| formula | symmetry | system | functional | remark | result |
|---|---|---|---|---|---|
| 3R-CuGaO2 | - | Hg_Ga, doped with 25% mercury | DFT-LDA | doubtful | net spin magnetization integrated over the cell 0.274 μ_B; maximum local spin moment 0.034 μ_B |
| tetragonal La2InGe2 | P4/mbm | - | DFT-LDA | - | theoretical band gap 0.00 eV |